{"compound": "Al4GeO8 (001)", "space_group": "C2/m", "system": "slab thickness = 15.2 Å", "method": "DFT-LDA", "remark": "doubtful: it includes the strain energy of another functional's geometry", "surface energy per unit area [J/m^2]": 1.88}
{"compound": "AgLi2Cl3 (010)", "space_group": "Immm", "system": "slab thickness = 5.2 Å", "method": "revPBE", "remark": "doubtful: it includes the strain energy of another functional's geometry", "surface energy per unit area [J/m^2]": -0.04}
{"compound": "Sc2Ge2S5", "space_group": "P-3m1", "system": "two-dimensional crystal, 2-layer", "method": "DFT-LDA", "computed energy band gap [eV]": 0.88}
{"compound": "PbSi5", "space_group": "C2/m", "system": "(110) surface, 7.8 Å film", "method": "DFT (PBEsol)", "mean nearest-neighbor separation [Å]": 2.411, "height difference between the highest and lowest nuclei in the film [Å]": 7.074, "min. internuclear distance [Å]": 2.324}